Computed values

compound & space group & functional & V/N [Å³/atom] \\
\hline
BaMgPd2Al2 & P-3m1 & r2SCAN+SOC & 22 \\